r²SCAN+rVV10 predicts that a polar orthorhombic Hf0.5Zr0.5O2(111) thin film (space group Pca2_1) with platinum (111) top and bottom electrodes shorted together (6 cation planes thick, ordered alloy, fcc Pt strained to fit the film, abrupt single-domain model, polarization counted from cubic fluorite, with 1/2 O removed and 1/2 N added for each outermost cation at its top interface, polarized away from the top interface, planes counted from the interface that the polarization points away from) (remark: not checked against measurements) has an electronic density of states D(E_F) in cation layer 1 of 0.040 per eV per cation, an electronic density of states D(E_F) in cation layer 2 of 0.0017 per eV per cation, an electronic density of states D(E_F) in cation layer 3 of 9.9e-05 per eV per cation, an electronic density of states D(E_F) in cation layer 4 of 0.00014 per eV per cation, an electronic density of states D(E_F) in cation layer 5 of 0.0025 per eV per cation and an electronic density of states D(E_F) in cation layer 6 of 0.032 per eV per cation.

r²SCAN+rVV10 gives a wurtzite Al0.67Sc0.33N(0001) film sandwiched between two Al(111) electrodes under short-circuit boundary conditions (8 cation planes thick, ordered alloy with zigzag chains of the rarer cation, fcc Al strained to fit the film, abrupt single-domain model, polarized from bottom to top, with one N vacancy in the layer of cation plane 2 from the bottom, one per 55 Å², neutral cell, planes counted from the interface that the polarization points away from) (remark: not checked against measurements; an electrode reconstructed) an electronic density of states D(E_F) in cation layer 1 of 0.055 per eV per cation, an electronic density of states D(E_F) in cation layer 2 of 0.0077 per eV per cation, an electronic density of states D(E_F) in cation layer 3 of 0.0013 per eV per cation, an electronic density of states D(E_F) in cation layer 4 of 0.00023 per eV per cation, an electronic density of states D(E_F) in cation layer 5 of 0.00017 per eV per cation and an electronic density of states D(E_F) in cation layer 6 of 0.00075 per eV per cation.